Simulation summary

| formula | symmetry | theory | minimum hydrogen–oxygen bond distance d$_{min}$ [Å] | minimum phosphorus–oxygen bond distance d$_{min}$ [Å] | minimum copper–oxygen bond distance d$_{min}$ [Å] | minimum manganese–oxygen bond distance d$_{min}$ [Å] |
|---|---|---|---|---|---|---|
| Cu$_{5}$Mn$_{2}$(PO$_{4}$)$_{4}$(OH)$_{2}$ | P$\bar{1}$ | r²SCAN+U | 0.97 | 1.52 | 1.92 | 2.11 |